compound & symmetry & theory & smallest unscreened plasma frequency for any polarisation direction [eV] & maximum directional plasma frequency ω$_{p}$,max [eV] & unscreened plasma frequency along a [eV] & plasma frequency along the b axis [eV] & unscreened plasma frequency along c [eV] & √⟨v_F²⟩ [10⁵ m/s] \\
\hline
Y$_{3}$NiRh$_{2}$ & P$\bar{3}$m1 & DFT-r2SCAN & 5.19 & 5.24 & 5.24 & 5.24 & 5.19 & 6.06 \\
PtAu$_{4}$H & R$\bar{3}$m & r2SCAN+D4 & 3.79 & 8.41 & 8.41 & 8.41 & 3.79 & 10.56 \\
rhodium dioxide (RhO$_{2}$) & I4/m & DFT-PBEsol & 0.89 & 1.16 & 0.89 & 0.89 & 1.16 & 0.89 \\
Ca$_{5}$Sn$_{2}$Ge$_{2}$Te$_{3}$ & P4/mmm & DFT-r2SCAN & 0.54 & 3.53 & 3.53 & 3.53 & 0.54 & 5.57 \\